First-principles data

- wurtzite Al₀.₇₅Sc₀.₂₅N:O with 6.25% anion-site substitution and 2.08% of cation sites vacant for charge compensation, zero stress, single Al₃₅Sc₁₂N₄₅O₃ SQS, homogeneous polarization switching via the nonpolar h-BN-like phase: r²SCAN spontaneous polarization (half the charge switched along c) 112.9 μC/cm²
- wurtzite AlN with 16.7% Y on the cation sublattice, uniform switching path through layered-hexagonal, (0001) film, ε_biax = 0%, one quasirandom Al₄₀Y₈N₄₈ cell: GGA-PBEsol spontaneous polarization (half the charge switched along c) 119.0 μC/cm²
- wurtzite Al₀.₆₇Sc₀.₃₃N with 8.33% Y on the cation sublattice, uniform switching path through layered-hexagonal, (0001) film, ε_biax = +2%, one quasirandom Al₂₈Sc₁₆Y₄N₄₈ cell: r2SCAN+rVV10 spontaneous polarization (half the charge switched along c) 86.0 μC/cm², mean travel of the anions relative to the cations 0.837 Å, effective charge of an anion over its travel -3.11 e
- wurtzite GaN with 16.7% Sc on the cation sublattice, zero stress, single Ga₄₀Sc₈N₄₈ SQS, homogeneous polarization switching via the nonpolar h-BN-like phase: GGA-PBEsol spontaneous polarization (half the charge switched along c) 126.1 μC/cm²
- scandium-doped wurtzite GaN (50% of cation sites) with dopants filling consecutive basal planes in turn, no applied stress, Ga₂₄Sc₂₄N₄₈ supercell, polarization reversed uniformly by way of the layered hexagonal phase: GGA-PBEsol spontaneous polarization (half the charge switched along c) 114.3 μC/cm²
- wurtzite GaN with 25% B on the cation sublattice, zero stress, single Ga₃₆B₁₂N₄₈ SQS, homogeneous polarization switching via the nonpolar h-BN-like phase: r²SCAN spontaneous polarization (half the charge switched along c) 143.8 μC/cm²
- wurtzite-structure AlN, (0001) layer under equibiaxial strain of -1%, domain-wall-free polarity inversion through the h-BN-like layered structure: r²SCAN spontaneous polarization (half the charge switched along c) 139.5 μC/cm²
- wurtzite GaN with Mg on 2.08% of the cation sites and O on 2.08% of the anion sites, stress-free, one quasi-random Ga47MgN47O cell, uniform polarization reversal through the layered hexagonal structure: GGA-PBEsol spontaneous polarization (half the charge switched along c) 132.1 μC/cm²